Calculated properties

intermetallic La2Ni3IrSn4 (P-4m2, tetragonal), neutral Sn vacancy (site 1 of 3), 30-atom simulation cell, with respect to the elemental phases by BEEF-vdW (remark: doubtful: it includes the strain energy of another functional's geometry) -> E_form 1.94 eV
intermetallic Au4CuInSn6 (R3, rhombohedral), neutral Sn vacancy (site 1 of 2), 24-atom simulation cell, with respect to the elemental phases by HSE06 (remark: doubtful: it includes the strain energy of another functional's geometry) -> E_form 0.13 eV
intermetallic LaYAuZn (P4mm, tetragonal), neutral Au self-interstitial, 32-atom simulation cell, with respect to the elemental phases by SevenNet-0 (machine-learned potential) -> E_form -0.24 eV
In4Ga2AlP7 (Cm), neutral Ga vacancy (site 1 of 2), 42-atom cell, from the pure elements by vdW-DF-cx (remark: doubtful: it includes the strain energy of another functional's geometry) -> E_form 4.33 eV
SrSnS2 (strontium tin sulfide) (Pmn21, orthorhombic), neutral Sn vacancy, 32-atom simulation cell, with respect to the elemental phases by r²SCAN -> E_form 0.53 eV
intermetallic Mg4RhCu3 (P4/mmm, tetragonal), neutral Mg antisite on the Cu site (site 3 of 3), 32-atom simulation cell, with respect to the elemental phases by HSE06 (remark: doubtful: it includes the strain energy of another functional's geometry) -> E_form 0.80 eV
Mo2RuAl5 (P4/mmm), neutral Ru vacancy, 32-atom cell, from the pure elements by vdW-DF-cx (remark: doubtful: it includes the strain energy of another functional's geometry) -> E_form 0.42 eV
CdHgC4N4S4 (P1, triclinic), neutral N vacancy, 28-atom simulation cell, with respect to the elemental phases by SOGGA (remark: doubtful: it includes the strain energy of another functional's geometry) -> E_form 2.82 eV
alpha-BiSeO3Cl, neutral O vacancy (site 3 of 3), 24-atom simulation cell, with respect to the elemental phases by r²SCAN -> E_form 2.51 eV
SrCa2WN4 (strontium calcium tungsten nitride) (Pmn21, orthorhombic), neutral N vacancy (site 1 of 3), 32-atom simulation cell, with respect to the elemental phases by LDA (remark: doubtful: it includes the strain energy of another functional's geometry) -> E_form 3.97 eV
intermetallic Hf2NbMn8Al (P3m1, trigonal), neutral Al antisite on the Hf site (next to 3 Al, 12 Mn and 1 Nb), 36-atom simulation cell, with respect to the elemental phases by PBEsol -> E_form 0.53 eV
intermetallic Ta5Rh (Cmmm, orthorhombic), neutral Ta vacancy (next to 8 Ta), 36-atom supercell, Ta-rich conditions by r²SCAN -> E_form 2.87 eV